Simulation summary

| Crystal | Space group | Case | Functional | Result |
|---|---|---|---|---|
| Rb2AmTe3O12 | R-3m, rhombohedral | - | r2SCAN | magnetic moment 0.00 μB/atom |
| LaIrIn | P-62m, hexagonal | - | r2SCAN | shear modulus 32.4 GPa; Young's modulus 87.8 GPa; Poisson ratio 0.36; density 10.6 g/cm³; hydrostatic bulk modulus 102 GPa; universal anisotropy index 0.25 |
| RbMnRuAs2 | I-4m2, tetragonal | - | r2SCAN | unscreened plasma energy of free electrons 2.97 eV; least unscreened plasma energy over polarisations 1.35 eV; lowest plasmon 10.93 eV; sunlight absorbed by an opaque piece 62 %; daylight through a 10 nm film 48 %; width of hyperbolic range 0.07 eV |
| CrPt9Sn2 | P4/mmm | - | r2SCAN + spin-orbit coupling | magnetic anisotropy constant 2.90 MJ/m³; magnetic anisotropy energy 3.4 meV per magnetic atom; magnetic anisotropy field 36 T; magnetic hardness parameter 9.46; bound on the energy product 8 kJ/m³; spin magnetisation 0.20 T |
| Na4Sr2GeP4 | Cc, monoclinic | - | r2SCAN+rVV10 | nearest neighbours (Ge–P) 2.34 Å; nearest neighbours (Na–P) 2.85 Å; nearest neighbours (Sr–P) 3.05 Å |
| C32H28Co3N6O10 | P-1, triclinic | - | r2SCAN+rVV10 | elastic constant (C11) 39.0 GPa; elastic constant (C12) 16.8 GPa; elastic constant (C13) 20.9 GPa; elastic constant (C22) 49.5 GPa; elastic constant (C23) 20.2 GPa; elastic constant (C33) 25.9 GPa |
| Nb4NiB | P4/mcc, tetragonal | - | r2SCAN | nearest neighbours (B–B) 2.45 Å; nearest neighbours (Ni–Ni) 2.45 Å; nearest neighbours (Nb–B) 2.46 Å |
| LiHoW2O8 | P2/c, monoclinic | - | r2SCAN | shear modulus 37.3 GPa; Young's modulus 98.7 GPa; Poisson ratio 0.32; density 7.68 g/cm³; hydrostatic bulk modulus 82.1 GPa; universal anisotropy index 3.0 |
| Sr6RhIr | Amm2, orthorhombic | - | r2SCAN+rVV10 | permittivity at 633 nm (ε1) -2.8; permittivity at 633 nm (ε2) 13 |
| KCeCdBr6 | P-31c, trigonal | - | HSE06 | sizes of the largest moments within atomic spheres (Ce) 0.99 μB |
| InSn2Bi | P4/mmm | 119Sn Mössbauer spectrum | r2SCAN+rVV10 | isomer shift against CaSnO3 or SnO2 (Sn) 2.92 mm/s; quadrupole splitting (Sn) -0.12 mm/s; field gradient Vzz (Sn) 1.47 ×10²¹ V/m²; field gradient's asymmetry (Sn) 0.00 |
| YScCSe | P-3m1, trigonal | - | r2SCAN | mean Bader basin volume (Y) 14.3 Å³; mean Bader basin volume (Sc) 10.4 Å³; mean Bader basin volume (C) 20.2 Å³; mean Bader basin volume (Se) 28.4 Å³ |